Simulation summary

LuSi in Cmcm (stoichiometric crystal) was studied in RPBE + transition-state theory with r²SCAN vibrations (remark: the same calculation in r2SCAN missed its lab check on diffusion in compounds; a lower path may exist), where its E_a of the net-transport (non-tracer) diffusivity of Lu along b at 300 °C equals 4.57 eV, its log₁₀ of the b-axis Lu diffusivity for net mass transport (not the tracer diffusivity) in cm²/s at 100 °C equals -61.1, its log₁₀ of the b-axis Lu diffusivity for net mass transport (not the tracer diffusivity) in cm²/s at 300 °C equals -39.6 and its log₁₀ of the b-axis Lu diffusivity for net mass transport (not the tracer diffusivity) in cm²/s at 400 °C equals -33.6.